According to r2SCAN, MoReVNbB4 (Amm2) (biaxial ε_∥ = +1%, (100) plane) has a d_max from Re to its first coordination shell of 2.461 Å and an out-of-plane strain normal to (100) of -0.645 %. At the r2SCAN+D3(BJ) level, ReMo3S6Te2 (Cm) (pressure: 2 GPa) shows a d_max from Re to its first coordination shell of 2.385 Å and a ΔV/V_0 of -4.025 %. At the r2SCAN+rVV10 level, tantalum rhenium telluride (Ta4ReTe10) (Cm) (biaxial ε_∥ = -1%, (001) plane) shows a d_max from Re to its first coordination shell of 2.720 Å and an out-of-plane strain normal to (001) of 0.859 %. According to r2SCAN+rVV10, zirconium tungsten rhenium sulfide (Zr2WReS8) (Pmm2) has a d_max from Re to its first coordination shell of 2.411 Å. At the r2SCAN+D3(BJ) level, molybdenum vanadium rhenium sulfide (Mo2VReS8) (Imm2) (biaxial ε_∥ = -2.4%, (010) plane) shows a d_max from Re to its first coordination shell of 2.358 Å and an out-of-plane strain normal to (010) of 0.965 %.